First-principles data

Task: estimate the HISS result for substitutional N on a threefold-coordinated Ge site with three Ge neighbors near the GeO2/Ge(001) interface (1.5 Å into the Ge from interface 2) (remark: one site in one model; not checked against measurements).
Answer: passivation reaction energy (negative if exothermic) exchanging atoms with N2 molecules and Ge (Fermi level at mid-gap of Ge) -0.01 eV